DFT results

With rev-vdW-DF2, we obtain for the decomposition of adsorbed Ti(cyclo[CCHCHCHCH])Cl3 to adsorbed TiCl3 and adsorbed cyclo[CCHCHCHCH] on the aluminum-terminated (110) surface of Al3Ti a Ti-C distance in the transition state (breaking bond) of 3.29 Å, a magnitude of the transition state's imaginary frequency (rigid slab) of 54 cm-1, a net Bader charge on the adsorbate in the transition state of -2.47 e and a zero-point correction to the forward barrier of -0.03 eV.